DFT results

crystal & space group & method & theoretical VBM–CBM gap [eV] \\
\hline
orthorhombic Ba$_2$PdH$_4$ & Pnma, No. 62 & HSE06 & 2.36 \\
orthorhombic Cu$_2$GeTeSe$_2$ & Imm2, No. 44 & r2SCAN+rVV10 & 0.00 \\